First-principles data

Formula  Symmetry  Case  Method  Remark  Result
Al2Cu9Sc  C2/m, #12  neutral Al-on-Cu antisite defect (7-fold site), 36-site supercell  DFT-HSE06  -  density of states within about 0.4 eV of the Fermi energy 0.363 states/eV per atom
Al5CoTa  P4/mmm, #123  neutral Ta vacancy, 28-site supercell  WC  -  density of states within about 0.4 eV of the Fermi energy 0.400 states/eV per atom
AlAu3Ca2Zn4  C222, #21  -  DFT-r2SCAN  -  density of states within about 0.4 eV of the Fermi energy 0.389 states/eV per atom
C15 GdIr2  -  Hf replacing Gd, 1 of 8 replaced  PBEsol+U  -  density of states within about 0.4 eV of the Fermi energy 0.740 states/eV per atom; spin polarization around the Fermi energy 5.53 %; total spin magnetic moment of the cell 49.51 μB; maximum local spin moment 6.924 μB
chromium gallium carbide MAX phase  -  Na replacing Cr, 1 of 16 replaced  DFT-PBEsol  doubtful  density of states within about 0.4 eV of the Fermi energy 0.797 states/eV per atom; spin polarization around the Fermi energy 6.75 %; total spin magnetic moment of the cell 2.219 μB; maximum local spin moment 0.539 μB
In2MoPt9  P4/mmm, #123  Zn replacing Pt (site 3 of 4), 1 of 18 replaced  optB86b-vdW  -  density of states within about 0.4 eV of the Fermi energy 0.597 states/eV per atom
N6TaZr5  Pm, #6  -  DFT (LDA)  -  density of states within about 0.4 eV of the Fermi energy 0.323 states/eV per atom
Y2Pt5Si2  P4/mmm  neutral Pt vacancy (next to 2 Si), 36-atom cell  DFT-HSE06  -  density of states within about 0.4 eV of the Fermi energy 0.297 states/eV per atom
AgPd4Sc3  R-3m, #166  -  DFT-r2SCAN  -  density of states within about 0.4 eV of the Fermi energy 0.566 states/eV per atom
Pt5ScSi  P4/mmm, #123  -  DFT-PBEsol  -  density of states within about 0.4 eV of the Fermi energy 0.351 states/eV per atom
Al3Pt2  P-3m1, #164  Zn replacing Pt, 1 of 18 replaced  DFT-PBEsol  -  density of states within about 0.4 eV of the Fermi energy 0.179 states/eV per atom
Heusler Co2GeMn  -  Ir replacing Mn, doped with 25% iridium  DFT-HSE06  -  density of states within about 0.4 eV of the Fermi energy 0.269 states/eV per atom; spin polarization around the Fermi energy -3.71 %; total spin magnetic moment of the cell 22 μB; maximum local spin moment 3.772 μB
Pd7Pt3  P-1, #2  -  r2SCAN+SOC  -  density of states within about 0.4 eV of the Fermi energy 1.494 states/eV per atom
D022 titanium trialuminide  -  W replacing Ti, 1 of 9 replaced  DFT-PBEsol  -  density of states within about 0.4 eV of the Fermi energy 0.400 states/eV per atom
AgO3Pd  Cmmm, #65  neutral O vacancy (3-fold site), 30-site supercell  DFT-HSE06  -  density of states within about 0.4 eV of the Fermi energy 0.246 states/eV per atom
Ge3Y5  P63/mcm, #193  -  DFT (LDA)  -  density of states within about 0.4 eV of the Fermi energy 0.645 states/eV per atom
N3Ti4Zn  P63/mmc, #194  Al replacing Zn, doped with 25% aluminum  DFT-PBEsol  -  density of states within about 0.4 eV of the Fermi energy 0.422 states/eV per atom
Pd12V  Im-3, #204  -  DFT-PBEsol  -  density of states within about 0.4 eV of the Fermi energy 1.228 states/eV per atom; polycrystalline shear modulus in the Voigt-Reuss-Hill approximation 57.94 GPa; polycrystalline Young's modulus (Hill) 157.8 GPa; C11 284.1 GPa; C12 143.4 GPa; C44 50.89 GPa
SrYIr4  F-43m  La substituting for Sr, 1 in 4  optPBE-vdW  -  density of states within about 0.4 eV of the Fermi energy 0.795 states/eV per atom
Ti5VC3  Cmmm  W substituting for V, 1 in 4  mBEEF  -  density of states within about 0.4 eV of the Fermi energy 0.601 states/eV per atom
Br3Cl2Cs2OW  Fmm2, #42  -  AM05  doubtful: the average over energy may be far from the value at the Fermi level itself, and can even change the other way  density of states within about 0.4 eV of the Fermi energy 0.290 states/eV per atom
Hf3Zr3CN5  Pmm2  neutral N vacancy (site 4 of 5), 24-atom cell  DFT-PBEsol  -  density of states within about 0.4 eV of the Fermi energy 0.307 states/eV per atom
ScAl2Si  I-4m2  -  r2SCAN+SOC  -  density of states within about 0.4 eV of the Fermi energy 0.334 states/eV per atom
Co3Al3Si4  Im-3m  Sn substituting for Al, 1 in 12  DFT-HSE06  -  density of states within about 0.4 eV of the Fermi energy 0.230 states/eV per atom